* Au8SF6 [R-3, #148]: PET-MAD-S 1.6 (machine-learned potential) bulk modulus B 88 GPa
* MoNbAl2 [P4/mmm]: PET-OMat-S (machine-learned potential) average volume per atom 16.1 Å³/atom
* VTa2TiC2 [Pm, #6]: r²SCAN cell length a 4.834 Å, length of lattice vector b 3.068 Å, c lattice constant 5.197 Å, ρ 10.48 g/cm^3, average distance from each atom to its closest neighbor 2.096 Å, cell angle beta (conventional cell) 94.69 °
* ZnMg2O3 [Immm, #71]: GGA-PBEsol average high-frequency dielectric constant 3.867, orientationally averaged refractive index in the long-wavelength limit 1.966